Crystal, Symmetry, Case, Method, "Relative energy per cell of 9 atoms (reference spin state: largest moment 2.14 μB, sum of moments 18.03 μB) [eV]"
Co, Fm-3m, "unsupported nanowire of diameter 0.59 nm with its axis along [100], made, competing magnetic solution, moments as large as 2.16 μB adding up to 18.31 μB over the 9-atom periodic cell", r2SCAN on rescaled PBEsol geometries, 0.424